- Ca2Cu2Sn [C2/c], (100)-oriented surface, 14.1 Å film: PBEsol density of states within about 0.2 eV of the Fermi energy 0.438 states/eV per atom
- Au4Al [P213], (001) surface, 13.8 Å film: HSE06 density of states within about 0.2 eV of the Fermi energy 0.272 states/eV per atom
- TiVGe [Pnma], (100) surface, 13.2 Å film: PBEsol (remark: doubtful: the cells may be in different spin or electronic states, so their differences needn't come from the stated change) density of states within about 0.2 eV of the Fermi energy 0.816 states/eV per atom
- Sc2ZnAl2 [P4/mbm], (100)-oriented surface, 6.5 Å film: LDA density of states within about 0.2 eV of the Fermi energy 1.000 states/eV per atom
- AgZn4 [I4/m]: LDA density of states within about 0.2 eV of the Fermi energy 0.291 states/eV per atom
- 2H-Au, (11-20)-oriented surface, 7.1 Å film: HSE03 (remark: doubtful) density of states within about 0.2 eV of the Fermi energy 0.216 states/eV per atom
- Ag2In, (001) slab, about 12 Å thick ({0001} on the underlying hexagonal axes), with Sn for the outermost In: BEEF-vdW density of states within about 0.2 eV of the Fermi energy 0.327 states/eV per atom
- Zr2Sn [Pnma], (001)-oriented surface, 18.2 Å film: HSE06 density of states within about 0.2 eV of the Fermi energy 0.595 states/eV per atom
- Ru2Rh2NiAl5 [P4mm]: GAM density of states within about 0.2 eV of the Fermi energy 0.359 states/eV per atom
- La2AsSb [P4/mmm]: HSE06 density of states within about 0.2 eV of the Fermi energy 0.048 states/eV per atom
- TlSe-type InGaSe2 [I4/mcm], (100) surface, 12.1 Å film: HSE06 density of states within about 0.2 eV of the Fermi energy 0.140 states/eV per atom
- SrAgCu, (11-20) slab, about 11 Å thick, with Au for the outermost Ag: HSE06 (remark: doubtful) density of states within about 0.2 eV of the Fermi energy 0.340 states/eV per atom